Crystal  Symmetry  System  Method  Remark  Result
chekhovichite (Bi2Te2O5(TeO3)2)  -  hole transport  HSE  The holes are so heavy that they may hop rather than move in bands, which the calculation assumes  largest ratio of power factor to scattering time at 300 K 5.1 ×10¹⁰ W/(m K² s); largest ratio of power factor to scattering time at 600 K 7.2 ×10¹⁰ W/(m K² s); largest ratio of power factor to scattering time at 900 K 8.9 ×10¹⁰ W/(m K² s)
La4Au  I4/m  197Au Mössbauer effect  r²SCAN  -  quadrupole splitting ΔE_Q of Au 0.88 mm/s; main component V_zz of the EFG tensor at Au 8.30 ×10²¹ V/m²; Au quadrupolar asymmetry parameter η_Q 0.00
Zr4Pt  I4/mmm  -  r²SCAN  -  main component V_zz of the EFG tensor at Pt -22.7 ×10²¹ V/m²; Pt quadrupolar asymmetry parameter η_Q 0.00
B1 PbS  -  Gd-on-Pb substitution (Gd_Pb), Δμ at the growth limit of lowest defect ΔH_f  r2SCAN+rVV10 with HSE06 band edges  further charges may be stable  formation energy for E_F in the middle of the band gap -0.14 eV
Tl2Ni(SeO3)2  C2/m  -  HSE  -  calculated band gap 2.68 eV
Au2Sn  I4/mmm  197Au Mössbauer effect  r²SCAN  -  quadrupole splitting ΔE_Q of Au -1.74 mm/s; main component V_zz of the EFG tensor at Au -16.4 ×10²¹ V/m²; Au quadrupolar asymmetry parameter η_Q 0.00
BaAu2SnBi  I-4m2  -  r2SCAN+rVV10  -  main component V_zz of the EFG tensor at Au -15.0 ×10²¹ V/m²; Au quadrupolar asymmetry parameter η_Q 0.02
FeSi2 (110) (Cmce)/PbSe (111) (Fm-3m) heterostructure  -  -  r2SCAN+rVV10 with HSE06 band edges  this method missed its lab check  E_c(FeSi2) - E_c(PbSe) 1.20 eV
Cs2IrCl5F  I4mm  -  r2SCAN+rVV10  -  absolute value of the spin moment μ_S at the Ir site (SOC included) 0.24 μ_B; net spin magnetisation including spin-orbit coupling 0.53 μB per formula unit
La2CoNi3  R-3m  -  r2SCAN + spin-orbit coupling  -  anisotropy constant K 0.14 MJ/m³; magnetic anisotropy energy (MAE) 0.083 meV per magnetic atom
YAu4Zn2  I4/mmm  -  r²SCAN  -  main component V_zz of the EFG tensor at Au -11.5 ×10²¹ V/m²; Au quadrupolar asymmetry parameter η_Q 0.99; unsigned quadrupole coupling constant (QCC) of Au 152 MHz; maximum gold nuclear quadrupole resonance (NQR) frequency 87.8 MHz
YZnPO  R-3m  N-on-O substitution (N_O), Δμ at the growth limit of lowest defect ΔH_f  r2SCAN with HSE06 band edges  -  formation energy at the VBM for charge state 0 0.92 eV; formation energy at the VBM for charge state -1 0.94 eV
RhIrPt2  I-4m2  -  r²SCAN  -  main component V_zz of the EFG tensor at Ir 2.39 ×10²¹ V/m²; Ir quadrupolar asymmetry parameter η_Q 0.00; unsigned quadrupole coupling constant (QCC) of Ir 47.3 MHz; maximum iridium nuclear quadrupole resonance (NQR) frequency 23.6 MHz
ZrAuAl2  Cmcm  197Au Mössbauer effect  r²SCAN  -  quadrupole splitting ΔE_Q of Au 2.42 mm/s; main component V_zz of the EFG tensor at Au 20.9 ×10²¹ V/m²; Au quadrupolar asymmetry parameter η_Q 0.76
MnNiRh6  P4/mmm  -  r2SCAN + spin-orbit coupling  -  anisotropy constant K -0.46 MJ/m³; magnetic anisotropy energy (MAE) -0.15 meV per magnetic atom
BiInO3  Pna21  Bi on In's site, in the growth that favours it most  r2SCAN with HSE06 band edges  further charges may be stable  formation energy at the VBM for charge state +1 -0.60 eV; formation energy at the VBM for charge state 0 0.64 eV
La2PtZn7  P-4m2  -  r²SCAN  -  main component V_zz of the EFG tensor at Pt 16.7 ×10²¹ V/m²; Pt quadrupolar asymmetry parameter η_Q 0.00
Aurivillius-phase BaBi2Nb2O9  -  negative charge carriers (e⁻)  HSE06 + spin-orbit coupling  -  300 K Seebeck coefficient when doped to 1e+18 carriers per cubic centimeter -507 uV/K; 300 K Seebeck coefficient when doped to 1e+19 carriers per cubic centimeter -313 uV/K; 300 K Seebeck coefficient when doped to 1e+20 carriers per cubic centimeter -152 uV/K; 300 K Seebeck coefficient when doped to 1e+21 carriers per cubic centimeter -45 uV/K
Y3RhPt2In3  P-62m  -  r²SCAN  -  main component V_zz of the EFG tensor at Pt 34.7 ×10²¹ V/m²; Pt quadrupolar asymmetry parameter η_Q 0.00
SrAuScTe3  Cmcm  -  r2SCAN+rVV10  -  unsigned quadrupole coupling constant (QCC) of Au 87.8 MHz; maximum gold nuclear quadrupole resonance (NQR) frequency 46.0 MHz
TaRhAu  Imm2  -  r²SCAN  -  main component V_zz of the EFG tensor at Ta 0.82 ×10²¹ V/m²; Ta quadrupolar asymmetry parameter η_Q 0.19; unsigned quadrupole coupling constant (QCC) of Ta 62.5 MHz; maximum tantalum nuclear quadrupole resonance (NQR) frequency 13.3 MHz
Sr2Pt5Ga4  Fmmm  -  r²SCAN  -  daylight transmittance of a 10 nm film 34 %
TiMn2Ir3  Cmmm  -  r2SCAN + spin-orbit coupling  -  anisotropy constant K 0.40 MJ/m³; magnetic anisotropy energy (MAE) 0.11 meV per magnetic atom; μ₀H_K 0.83 T; hardness parameter κ 0.58; theoretical (BH)_max 298 kJ/m³
Hf5TaFe4  P4/mmm  -  r2SCAN + spin-orbit coupling  -  anisotropy constant K 0.0088 MJ/m³; magnetic anisotropy energy (MAE) 0.0023 meV per magnetic atom